DFT results

With hybrid DFT (HSE06), we obtain for trigonal CGe₃Sn₂ [P3m1, #156] a theoretical electronic band gap of 0.00 eV.
Calculations on monoclinic In₄Lu [P2₁/m, #11] with hybrid DFT (HSE06) yield a theoretical electronic band gap of 0.00 eV.